quartz (silica) (P3_221), Mg-for-Si substitution complexed with F at an interstitial site (Mg_Si–F_i), charge -2, spin 1/2, about C1 symmetry, nucleus: F with 1 Si at 1.77 Å and 1 Mg at 2.09 Å, part of the defect, 2.09 Å from the atom with the most spin by PBEsol on HSE06 geometries (remark: in a test radical the isotropic part was over 25% off the all-electron value) => ¹⁹F isotropic hyperfine interaction A_iso 119 MHz, ¹⁹F axial hyperfine parameter (A∥ − a_iso)/2 278 MHz